Calculated properties

We ran DFT (PBEsol) on Ti3Fe2Ag [P4/mmm] and found that its bulk modulus is 163 GPa.
When Ag8Ga [I4/mmm] (on the lattice of Ag8Pb) is calculated with r2SCAN meta-GGA, the bulk modulus is 64 GPa.
We ran PET-MAD-S 1.6+D3(BJ) (machine-learned potential) on LaClAt2 [R3m] and found that its bulk modulus is 19 GPa.
When Zn2SnSiO6 [R3] is calculated with r2SCAN meta-GGA, the bulk modulus is 231 GPa.
When Ba2Hg2AsSbF2 [P4mm] is calculated with PET-MAD-S 1.6 (machine-learned potential) (remark: doubtful: the cell is unstable against strain in DFT), the bulk modulus is 39 GPa.
When FeRhAl2 [P4/mmm] is calculated with SevenNet-0 (machine-learned potential), the bulk modulus is 148 GPa.
When Ta2NbIr3Ga3 [Ama2] is calculated with PET-OMat-S (machine-learned potential), the bulk modulus is 204 GPa.
When YAgSe2 [P-421m] is calculated with DFT (PBEsol), the bulk modulus is 58 GPa.
We ran PET-MAD-S 1.6 (machine-learned potential) on Ga4AlSb2As3 [Imm2] and found that its bulk modulus is 58 GPa.
We ran PET-OMat-S (machine-learned potential) on La4AlGa3O12 [P-1] and found that its bulk modulus is 158 GPa.
We ran SevenNet-l3i5 (machine-learned potential) on HfZr4C4P [I4/mmm] and found that its bulk modulus is 203 GPa.
When InGaAl2Sb4 [P222] is calculated with MACE-MPA-0 (machine-learned potential) (remark: doubtful: the cell is unstable against strain in DFT), the bulk modulus is 48 GPa.